1. single Ir atom on unsupported 1H-phase MoSe2 monolayer with a Mo vacancy and three of the Se atoms bonded to it also missing, cut from the upper face, where it lands from above, in a periodic sheet of 77 atoms: r²SCAN+rVV10 HOMO energy referenced to vacuum at the atom-bearing face -5.32 eV, LUMO energy referenced to vacuum at the atom-bearing face -4.84 eV
2. (0001) facet of LaF3, reaction La* + 3 F* + 2 HNMe2(g) → La vacancy + LaF(NMe2)2(g) + 2 HF(g) at a top La atom (originally bonded to 9 F), 1.33 nm² cell: ωB97M-V//r²SCAN+rVV10 (remark: r2SCAN+rVV10 missed its lab check on which materials etch) overall energy of reaction per atom etched 9.59 eV
3. diamond cubic silicon, Cu_Si center, charge 0, spin 1/2, about Cs symmetry, nucleus: Si with 4 Si at 2.34 to 2.36 Å, 2.34 Å from the atom with the most spin, mean of 2 alike: DD-PBE0 on HSE06 geometries (remark: not the lowest state that a search found; not HSE06's ground state; may be spin-contaminated; sensitive to the k-mesh; the isotropic part lacks core polarization) ²⁹Si isotropic hf coupling (Axx + Ayy + Azz)/3 -8.28 MHz, ²⁹Si dipolar hyperfine coupling T (A∥ = a_iso + 2T) -4.22 MHz
4. ZrAl (Cmcm, no. 63), V_Zr-V_Al divacancy: r²SCAN + transition-state theory with r²SCAN vibrations (remark: this method missed its lab check on diffusion in compounds; a lower path may exist; uses lower magnetic states in which it wasn't relaxed) log10 Dd ∥ a (defect diffusivity in cm²/s, T = 300 °C) -10.5
5. monoclinic (P21/c) Hf0.5Zr0.5O2 with La on 12.5% and Ti on 6.25% of cation sites and compensating vacancies on 3.12% of O sites, stress-free, one quasi-random Hf13Zr13La4Ti2O62 cell: HSE06 on r²SCAN+rVV10 geometries (remark: not checked against measurements) energy difference from the polar Pca2_1 phase, E − E(Pca2_1) -20.3 meV per formula unit
6. bulk SiGe (F-43m) in which Ga substitutes for 6.25% of the Si (N_Ga = 1.5×10²¹ cm⁻³), ordered alloy, periodic array of neutral dopants, at the undoped r2SCAN lattice, no spin-orbit coupling: DFT (r2SCAN) (remark: not checked against measurements) hole–dopant scattering potential (rms matrix element × cell volume) for states 0.80 Å⁻¹ apart and 0.36 eV from the band edge 92 eV Å³
7. H loss from adsorbed MoO2(NH)Cl to give MoO2NCl* and H* on β-Mo2N(001) with Mo/N termination: harmonic transition-state theory on RPBE//rev-vdW-DF2 common logarithm of the rate constant of the back reaction in s⁻¹ per site, at 300 °C and unit coverages 3.9
8. Al on Ga's site with added H near the interface of amorphous SiO2 on amorphous InGaZnO4 (model 2), 6.4 Å into the amorphous InGaZnO4 from interface 1: DFT (r2SCAN) (remark: one site in one model; not checked against measurements) binding energy relative to interstitial H 5.0 Å into amorphous InGaZnO4, bound positive, Fermi level at the amorphous InGaZnO4 valence band edge 0.63 eV, Eb (positive if bound) vs. interstitial H 5.0 Å into amorphous InGaZnO4, EF at mid-gap of amorphous InGaZnO4 0.63 eV, binding energy relative to interstitial H 5.0 Å into amorphous InGaZnO4, bound positive, Fermi level at the amorphous InGaZnO4 conduction band edge 0.63 eV
9. electron-impact cracking of IrBr(CO)2 gas to Ir(CO)2⁺ + Br + 2e⁻: PBE0-D3(BJ)//ωB97X-D3(BJ) (remark: not checked against measurements; a ground state's spin is unsure) thermodynamic threshold (T = 0 K) 11.94 eV
10. p(2×2) asymmetric-dimer reconstruction of clean Ge(100), Si atom (in ClH2Si; bonded to 2 H and Cl, and to Ge of the surface) of reacted SiH2Cl2 (split into ClH2Si (on Ge) and Cl (on Ge)), coverage 0.78 per nm²: r²SCAN on r²SCAN+rVV10 geometries (remark: other products may be lower) ground-state Bader charge of Si 2.11 e, Bader charge on core-ionised Si, counting the hole's positive charge 1.25 e, ΔN_Bader of the adsorbate (core-hole state minus ground state, overestimates charge transfer) 0.74
11. O vacancy in amorphous In–Zn–O with a cation ratio In:Zn of 1:1, 162-atom sample no. 2: HSE06 (relaxed in HSE06) (remark: a learned potential made the glass; not checked against measurements; the RPA puts such levels lower in energy) (+2/0) charge transition level below the conduction band minimum, between the most stable site of each charge state -0.20 eV
12. gas-phase ion-pair formation e⁻ + Sn(NHMe)4 → Sn(NHMe)3⁻ + NHMe⁺ (rearranged) + e⁻: PBE0-D3(BJ)//ωB97X-D3(BJ) (remark: not checked against measurements) thermodynamic threshold (T = 0 K) 6.75 eV
13. Dy2O3 (Ia-3), interstitial C: DD-RSH-CAM (remark: a lower state may be missing; a charge may not be stable; the host's gap may be too wide; this method missed its lab check; 4f levels left out) E(+1/0) - E_VBM 4.57 eV, E_CBM - E(+1/0) 2.17 eV, E(0/-1) - E_VBM 4.63 eV, E_CBM - E(0/-1) 2.10 eV
14. gas-phase dissociative ionization e⁻ + MoCp2Cl2 → MoCpCl2 + Cp⁺ + 2 e⁻: B2GP-PLYP-D3(BJ)//ωB97X-D3(BJ) (remark: not checked against measurements) thermodynamic threshold (T = 0 K) 11.32 eV
15. solid Al(C17H32N3)(Me)2 (C17H32N3 has SMILES CCN(CC)C(=NC1CCCCC1)[N-]C1CCCCC1), molecular crystal, space group C2/c, 2 formula units per primitive cell: rev-vdW-DF2 (remark: this method missed its lab check on differences between like compounds) ZPE(gas) − ZPE(crystal) -2.4 kJ mol⁻¹
16. gas-phase reaction e + HfF3Cl → HfF3 + Cl⁺ + 2e: ωB97M-V//ωB97X-D3(BJ) (remark: not checked against measurements) thermodynamic threshold (T = 0 K) 18.32 eV